We ran DFT-PBEsol on C_P (site 2 of 2) in Al₆GaP₄As₃ (#44) (1 in 8) and found that its substitution energy is 2.3 eV.
When K₃Cl₂I (#164) is calculated with r²SCAN+D3(BJ), the electron effective mass is 0.42 m_e.
We ran r²SCAN+SOC on the (001) face of barium bismuth sulfide (Ba₄Bi₂S) (#12) (8.4 Å film) and found that its CBM depth below vacuum is 2.2 eV.
When the (001) face of lanthanum tungsten nitride (La₂WN₄) (#70) (6.6 Å film) is calculated with DFT-PBEsol, the E_surf is 1.0 J/m².